With HSE06, we obtain for Hf-site In (InHf) in hafnium germanide (Hf2Ge) in I4/mcm, #140 (1/16 substitution) a density of states within about 0.4 eV of the Fermi energy of 0.352 states/eV per atom.
Calculations on a film, in (100) orientation, of potassium lithium sulfide (KLiS) (thickness ≈ 13 Å) with HISS+SOC yield an ionization potential (IP) of 4.96 eV.